ωB97X-D3(BJ) run on the gas-phase ligand exchange ScCl3 + BH3 → ScHCl2 + BH2Cl finished: length of the newly formed Sc–H bond in the first product = 1.79 Å, Mayer bond index for the Sc-H bond formed in the first product = 0.96, Hirshfeld charge of Sc in the first product = 0.71 e
ωB97X-D3(BJ) run on gaseous ScH2(NH2), name: amidodihydridoscandium finished: Sc–H distance (center to ligand) = 1.840 Å, d(Sc–N) = 1.960 Å, H–Sc–H angle = 122 degrees, bond angle ∠(H–Sc–N) = 119 degrees